C2H2N4O12 in P21/c, -2.4% biaxial strain in the (010) plane by rVV10 (remark: doubtful) => average electron effective mass 8.61 m₀
C9H6CrO3 in P21/m, at a pressure of 1 GPa by LDA => average electron effective mass 2.75 m₀
AlVO4 in I41/amd by r2SCAN (remark: doubtful) => average electron effective mass 2.87 m₀
CH6BF4N3 in R3m, at a pressure of 4 GPa by PBEsol+D3(BJ) => average electron effective mass 2.01 m₀
C34H16 in P21/c, -2.25% biaxial (001) strain at constant perpendicular cell length by PBEsol+D3(BJ) => average electron effective mass 1.26 m₀
Cs2LiFeCl6 in Fm-3m by optPBE-vdW (remark: not the ground state; doubtful) => average electron effective mass 3.26 m₀
Mg2Ga2O5 in P63/mmc, lattice parameters set to Mg2In2O5 values by PBEsol => average electron effective mass 0.20 m₀
ZrPt2Se6 in C2/m, +2.4% biaxial strain in the (001) plane by HSE06+D3 => average electron effective mass 0.64 m₀
H3GaNF3 in Aem2, (010)-plane biaxial strain: +2.25% by PBEsol => average electron effective mass 0.54 m₀
WSe2 in P-6m2, [11-20]–[1-100] shear strain: +1.8% by mTASK (remark: doubtful) => average electron effective mass 0.46 m₀
KBaP in F-43m by LDA => average electron effective mass 0.24 m₀
Se2S in P21, -2.4% biaxial strain in the (001) plane by GLLB-SC (remark: doubtful) => average electron effective mass 0.62 m₀